Computed values

monoclinic Ta6Nb5(10-1) slab (space group C2/m, No. 12)
functional: r²SCAN+rVV10
surface energy σ: 2.9 J/m^2